Calculated properties

- VMo3N4 (P-6m2): rev-vdW-DF2 theoretical band gap 0.00 eV
- GaAlB2N4 (Pm), +1.5% biaxial strain in the (010) plane: DSH theoretical band gap 5.64 eV